Calculated properties

| Crystal | Symmetry | Functional | Result |
|---|---|---|---|
| TlCuPaSe3 | Cmcm | r2SCAN+rVV10 | mean Bader charge (Tl) 0.62 e; mean Bader charge (Cu) 0.31 e; mean Bader charge (Pa) 2.05 e; mean Bader charge (Se) -0.99 e |
| triclinic Rb2LiNbS4 | P-1 | r2SCAN+rVV10 | mean Bader charge (Rb) 0.83 e; mean Bader charge (Li) 0.89 e; mean Bader charge (Nb) 1.92 e; mean Bader charge (S) -1.12 e |
| orthorhombic Ti3IrN | Imma | r2SCAN meta-GGA | mean Bader charge (Ti) 1.52 e; mean Bader charge (Ir) -2.67 e; mean Bader charge (N) -1.91 e |
| triclinic Mo2Pd4Pt3 | P-1 | r2SCAN meta-GGA | mean Bader charge (Mo) 1.05 e; mean Bader charge (Pd) -0.15 e; mean Bader charge (Pt) -0.50 e |
| orthorhombic La6RuZn5 | Immm | r2SCAN meta-GGA | mean Bader charge (La) 1.15 e; mean Bader charge (Ru) -1.82 e; mean Bader charge (Zn) -1.02 e |
| trigonal Y2H2TeSe | P-3m1 | r2SCAN meta-GGA | mean Bader charge (Y) 1.91 e; mean Bader charge (H) -0.66 e; mean Bader charge (Te) -1.17 e; mean Bader charge (Se) -1.32 e |
| hexagonal CaS | P63/mmc | r2SCAN meta-GGA | mean Bader charge (Ca) 1.51 e; mean Bader charge (S) -1.51 e |
| monoclinic CaYCuSe3 | P21/m | r2SCAN meta-GGA | mean Bader charge (Ca) 1.52 e; mean Bader charge (Y) 1.95 e; mean Bader charge (Cu) 0.27 e; mean Bader charge (Se) -1.25 e |
| monoclinic Y4Zn2In5 | P2/m | r2SCAN meta-GGA | mean Bader charge (Y) 1.52 e; mean Bader charge (Zn) -1.01 e; mean Bader charge (In) -0.81 e |
| orthorhombic BaSrSn2 | Amm2 | r2SCAN meta-GGA | mean Bader charge (Ba) 1.16 e; mean Bader charge (Sr) 1.35 e; mean Bader charge (Sn) -1.26 e |
| monoclinic Sc6Zr2N | C2/c | r2SCAN meta-GGA | mean Bader charge (Sc) 0.85 e; mean Bader charge (Zr) -1.51 e; mean Bader charge (N) -2.10 e |
| tetragonal MgInRhO4 | P4122 | r2SCAN meta-GGA | mean Bader charge (Mg) 1.76 e; mean Bader charge (In) 1.84 e; mean Bader charge (Rh) 1.36 e; mean Bader charge (O) -1.24 e |
| GdMg2 | Fd-3m | r2SCAN meta-GGA | mean Bader charge (Gd) 0.72 e; mean Bader charge (Mg) -0.36 e |
| monoclinic Cs2RbTlF4 | P2/m | r2SCAN meta-GGA | mean Bader charge (Cs) 0.89 e; mean Bader charge (Rb) 0.89 e; mean Bader charge (Tl) 0.82 e; mean Bader charge (F) -0.87 e |
| monoclinic Zr2Mo | C2/m | r2SCAN meta-GGA | mean Bader charge (Zr) 0.75 e; mean Bader charge (Mo) -1.50 e |
| orthorhombic Ba4PdGa3 | Pmm2 | r2SCAN meta-GGA | mean Bader charge (Ba) 1.07 e; mean Bader charge (Pd) -1.36 e; mean Bader charge (Ga) -0.97 e |
| orthorhombic VSn2 | Fddd | r2SCAN meta-GGA | mean Bader charge (V) 0.64 e; mean Bader charge (Sn) -0.32 e |
| tetragonal Ca4Mg3Ga | P4/mmm | r2SCAN meta-GGA | mean Bader charge (Ca) 1.23 e; mean Bader charge (Mg) -1.06 e; mean Bader charge (Ga) -1.72 e |
| LiBa4Y2Cu5O14 | Fmm2 | r2SCAN meta-GGA | mean Bader charge (Li) 0.90 e; mean Bader charge (Ba) 1.55 e; mean Bader charge (Y) 2.24 e; mean Bader charge (Cu) 1.14 e; mean Bader charge (O) -1.23 e |
| tetragonal CaPdAs | I41md | r2SCAN meta-GGA | mean Bader charge (Ca) 1.46 e; mean Bader charge (Pd) -0.67 e; mean Bader charge (As) -0.79 e |
| monoclinic AgMn3(H2AsO4)(AsO4)2 | C2/c | r2SCAN+U | mean Bader charge (Ag) 0.69 e; mean Bader charge (Mn) 1.61 e; mean Bader charge (H) 0.67 e; mean Bader charge (As) 2.83 e; mean Bader charge (O) -1.28 e |
| cubic KEuPd4 | F-43m | r2SCAN meta-GGA | mean Bader charge (K) 0.67 e; mean Bader charge (Eu) 1.38 e; mean Bader charge (Pd) -0.51 e |
| V3Ni5 | Cmmm | r2SCAN meta-GGA | mean Bader charge (V) 0.91 e; mean Bader charge (Ni) -0.54 e |
| tetragonal Sc3MgAl2 | P4/mmm | r2SCAN meta-GGA | mean Bader charge (Sc) 1.21 e; mean Bader charge (Al) -1.68 e |
| hexagonal ScNi6As4 | P-6m2 | r2SCAN meta-GGA | mean Bader charge (Sc) 1.60 e; mean Bader charge (Ni) 0.08 e; mean Bader charge (As) -0.51 e |
| CsTl2GaF6 | R-3m | r2SCAN meta-GGA | mean Bader charge (Cs) 0.93 e; mean Bader charge (Tl) 0.86 e; mean Bader charge (Ga) 2.18 e; mean Bader charge (F) -0.80 e |
| monoclinic CsFePaO5 | C2/c | r2SCAN+U | mean Bader charge (Cs) 0.86 e; mean Bader charge (Fe) 1.88 e; mean Bader charge (Pa) 3.00 e; mean Bader charge (O) -1.15 e |
| orthorhombic Ca2ScAlSe5 | Cmc21 | r2SCAN meta-GGA | mean Bader charge (Ca) 1.54 e; mean Bader charge (Sc) 1.81 e; mean Bader charge (Al) 2.23 e; mean Bader charge (Se) -1.42 e |
| Ni4RhCu7 | P-1 | r2SCAN meta-GGA | mean Bader charge (Ni) 0.00 e; mean Bader charge (Rh) -0.39 e; mean Bader charge (Cu) 0.06 e |
| Ca2Ni3PdGe4 | P-4m2 | r2SCAN meta-GGA | mean Bader charge (Ca) 1.40 e; mean Bader charge (Ni) -0.42 e; mean Bader charge (Pd) -0.66 e; mean Bader charge (Ge) -0.22 e |
| monoclinic V3(PO4)4 | C2/c | r2SCAN+U+rVV10 | mean Bader charge (V) 2.28 e; mean Bader charge (P) 3.86 e; mean Bader charge (O) -1.39 e |
| Li2AgSn | F-43m | r2SCAN meta-GGA | mean Bader charge (Li) 0.86 e; mean Bader charge (Ag) -0.89 e; mean Bader charge (Sn) -0.83 e |